transition-state theory on rev-vdW-DF2//r2SCAN+rVV10 (no better than guessing on published processes) run on clean Ru(0001) compared with amorphous SiO2 with an OH density of 4.1 nm⁻², initial uptake of RuO4 after the inhibitor 1,3-dimethylimidazol-2-ylidene (100 Pa; a full layer wherever it stays), precursor partial pressure 10 Pa (remark: this method missed its lab check on sticking probabilities; first steps on ideal surfaces, not a film's selectivity; one patch of a glass that a learned potential made; the slab has a lower form; this approach missed its lab check on selectivity; uptake on Ru(0001) may be too high; uptake on SiO2 may be too high) finished: log10 of the uptake rate on Ru(0001) over that on SiO2 (150 °C) = 11.0, log10 of the uptake rate on Ru(0001) over that on SiO2 (250 °C) = 9.6